{"formula": "BaSnH2Cl8", "sg": "P-1", "xc": "r²SCAN+rVV10", "energy offset between the first and second valence bands [eV]": 0.21}
{"formula": "C7H7NO5U", "sg": "P-1, #2", "xc": "r²SCAN+rVV10", "energy offset between the first and second valence bands [eV]": 0.16}
{"formula": "Tl3IBr2", "sg": "Immm, #71", "xc": "r²SCAN+rVV10", "energy offset between the first and second valence bands [eV]": 0.59}
{"formula": "FrClF3", "sg": "I4/mmm, #139", "xc": "r²SCAN", "energy offset between the first and second valence bands [eV]": 0.05}
{"formula": "Ca2AgP", "sg": "P21/m, #11", "xc": "r²SCAN", "energy offset between the first and second valence bands [eV]": 0.71}
{"formula": "C6H10Cl2Cu2N2O2", "sg": "C2/c, #15", "xc": "r²SCAN+rVV10", "energy offset between the first and second valence bands [eV]": 0.00}
{"formula": "CuGaI3Cl", "sg": "P1, #1", "xc": "r²SCAN+rVV10", "energy offset between the first and second valence bands [eV]": 0.01}
{"formula": "BaSr2Y6O12", "sg": "P-6", "xc": "r²SCAN", "energy offset between the first and second valence bands [eV]": 0.00}
{"formula": "NaAsO3NH3", "sg": "P63", "xc": "r²SCAN", "energy offset between the first and second valence bands [eV]": 0.00}
{"formula": "K2GeO2", "sg": "P-1", "xc": "r²SCAN", "energy offset between the first and second valence bands [eV]": 0.28}
{"formula": "ThAgAsO", "sg": "P4/nmm, #129", "xc": "r²SCAN", "energy offset between the first and second valence bands [eV]": 0.00}
{"formula": "C23H19N3S2", "sg": "C2, #5", "xc": "r²SCAN+rVV10", "energy offset between the first and second valence bands [eV]": 0.06}
{"formula": "Sr3In2As4", "sg": "C2/c", "xc": "r²SCAN+rVV10", "energy offset between the first and second valence bands [eV]": 0.39}
{"formula": "CH4FMgNa3O7P2", "sg": "P21/m", "xc": "r²SCAN+rVV10", "energy offset between the first and second valence bands [eV]": 0.02}
{"formula": "Li2AgScI6", "sg": "R3, #146", "xc": "r²SCAN+rVV10", "energy offset between the first and second valence bands [eV]": 0.00}
{"formula": "ordered Cs0.5Na0.5BF4", "sg": "R-3, #148", "xc": "r²SCAN", "energy offset between the first and second valence bands [eV]": 0.00}